Calculated properties

## 0.25 ML O(hcp)/Ru(0001)-(2×2), Se atom (in HSe; bonded to H, and to 3 Ru of the surface) of reacted H2Se (split into HSe (on Ru) and H (on Ru)), coverage 0.99 per nm²
r²SCAN ΔSCF on r²SCAN+rVV10 geometries results
remark: not checked against measurements; other products may be lower
Se 3d5/2 CLS relative to Se coordinated to 2 H in an isolated H₂Se molecule, with the pre-adsorption surface work function added: -2.64 eV
initial-state Se 3d5/2 CLS vs Se bonded to 2 H in H₂Se(g), after adding Φ of the adsorbate-free surface: 1.30 eV
relaxation contribution to the Se 3d5/2 chemical shift relative to Se bonded to 2 H in the free H₂Se molecule, after addition of the adsorbate-free substrate's work function: -3.94 eV

## bare NiAl(110), Se atom (bonded to 2 H, and to Ni of the surface) of intact adsorbed H2Se, coverage 1.08 per nm²
RPBE ΔSCF on r²SCAN+rVV10 geometries results
remark: not checked against measurements; at best metastable, as a reacted form is lower
Se 3d5/2 CLS relative to Se coordinated to 2 H in an isolated H₂Se molecule, with the pre-adsorption surface work function added: -1.65 eV

## β-Si₃N₄(0001) slab terminated by 6.0 NH₂ and 6.0 NH per square nanometer of surface, Se atom (in HSe, which has no bond to the surface; bonded to H; accepting 4 H bonds from N) of reacted H2Se (split into HSe (with no bond to the surface) and H (on N)), coverage 0.67 per nm²
HSE06 ΔSCF on r²SCAN+rVV10 geometries results
remark: not checked against measurements; other products may be lower
Se 3d5/2 BE shift from Se with 2 bonded H neighbors in H₂Se vapor: -5.56 eV

## α-cristobalite SiO₂(101) slab with single (Q3) silanols at a coverage of 4.9 nm⁻², Se atom (in Cl2HHfSe; bonded to H and Hf; accepting an H bond from O) of the adsorbed product of the step O-HfCl3* + H2Se → O-HfCl2(SeH)* + HCl (earlier: HfCl4 binds at O-H and loses Cl as HCl), coverage 0.61 per nm²
HSE06 ΔSCF on r²SCAN+rVV10 geometries results
remark: not checked against measurements; the product may have lower forms
Se 3d5/2 BE shift from Se with 2 bonded H neighbors in H₂Se vapor: -2.06 eV